DFT results

When V_O + S near the interface of a-Al2O3 on a-InGaZnO4 (0.2 Å from interface 1 on the amorphous InGaZnO4 side) is calculated with HSE06 hybrid DFT (remark: one site in one model; one charge is only metastable; the glass itself may hold the carrier; this method missed its lab check), the +2/+1 trap level above the valence band edge of amorphous InGaZnO4 is 2.77 eV.
When interstitial-type O defect near the boundary of non-crystalline SiO2 on non-crystalline InGaZnO4 (amorphous SiO2 layer, 1.6 Å away from interface 2, bonded to 2 oxygen when the charge is +2 and to 2 silicon when it is -2) is calculated with HISS (remark: one site in one model; a metastable level in HSE06; the defect moves or rebonds away from this site; not converged with the cell's size; the same calculation in HSE06 missed its lab check), the 0/-1 trap level above the valence band edge of amorphous InGaZnO4 is 3.19 eV and the -1/-2 trap level above the valence band edge of amorphous InGaZnO4 is 2.35 eV.
When oxygen vacancy near the a-HfO2/a-InGaZnO4 interface (2.4 Å from interface 1 in a-InGaZnO4, coordinated by 1 Ga, 2 In and 1 Zn) is calculated with TASK (remark: one site in one model; the glass itself may hold the carrier; includes a wider rearrangement of the stack; not converged with the cell's size; a lower structure may be missing; the same calculation in HSE06 missed its lab check), the +2/0 trap level above the valence band edge of amorphous InGaZnO4 is 2.11 eV.